DFT results

r²SCAN gives rhombohedral Mn5VSi2 (R-3m) an on-site magnetic moment m_V of 0.58 Bohr magnetons and an on-site magnetic moment m_Si of 0.05 Bohr magnetons. r²SCAN predicts that Zr2TiPd9 (P4/mmm) has an on-site magnetic moment m_Ti of 0.36 Bohr magnetons.